Calculated properties

Compound, System, Method, Remark, Result
solid Ga(C5H15N2Si)3 (C5H15N2Si has SMILES CN(C)[N-][Si](C)(C)C), "hypothetical molecular crystal isostructural with its indium counterpart, space group P-1, 4 formula units per primitive cell", PBE0-D4//rev-vdW-DF2, the same calculation in rev-vdW-DF2 missed its lab check on differences between like compounds, "energy of sublimation in the static-lattice approximation 111.1 kJ/mol; enthalpy of sublimation at 298 K, estimated as the static sublimation energy minus 2RT 106.2 kJ/mol; DFT-D4 dispersion term in the electronic sublimation energy 130.7 kJ/mol"
solid Fe(C14H8F6) (C14H8F6 has SMILES FC1(F)C(F)(F)C(F)([c-]2cccc2)C1(F)[c-]1cccc1), "crystal of discrete molecules packed in P21/c, 4 f.u. in the primitive cell", PBE0-D4//rev-vdW-DF2, the same calculation in rev-vdW-DF2 missed its lab check on differences between like compounds, energy of sublimation in the static-lattice approximation 84.8 kJ/mol; molar enthalpy of sublimation at T = 298 K 79.8 kJ/mol; DFT-D4 dispersion term in the electronic sublimation energy 93.3 kJ/mol
solid Al(C9H15O2)3 (C9H15O2 has SMILES CCCCC(C(C)=O)=C(C)[O-]), "hypothetical molecular crystal isostructural with its cobalt counterpart, space group P-1, 2 formula units per primitive cell", r2SCAN-D4//rev-vdW-DF2, the same calculation in rev-vdW-DF2 missed its lab check on differences between like compounds, "energy of sublimation in the static-lattice approximation 179.8 kJ/mol; enthalpy of sublimation at 298 K, estimated as the static sublimation energy minus 2RT 174.8 kJ/mol; DFT-D4 dispersion term in the electronic sublimation energy 112.2 kJ/mol"
sublimation Zn2(C6H19N4Si)2(hmds)2(s) → Zn2(C6H19N4Si)2(hmds)2(g) (C6H19N4Si has SMILES CN(C)[Si]([NH-])(N(C)C)N(C)C), "crystal of discrete molecules packed in P21/c, 2 f.u. in the primitive cell", rev-vdW-DF2, this method missed its lab check on differences between like compounds; this functional's sublimation energies depend on the pseudopotentials, "energy of sublimation in the static-lattice approximation 193.3 kJ/mol; enthalpy of sublimation at 298 K, estimated as the static sublimation energy minus 2RT 188.4 kJ/mol; static sublimation energy without molecular relaxation 203.7 kJ/mol; negative of the monomer deformation energy in the crystal (−E_def) -10.3 kJ/mol"